Computed values

We ran PET-MAD-S 1.6 (machine-learned potential) on a nanosheet of MoSeTe (in-plane εxx = εyy = +0.5%) (remark: without LO-TO splitting) and found that its highest optical phonon frequency at Γ is 313 cm^-1. We ran SevenNet-l3i5 (machine-learned potential) on AgNi [R3̄m] (+1% uniaxial deformation along [0001]) (remark: without LO-TO splitting) and found that its highest optical phonon frequency at Γ is 222 cm^-1.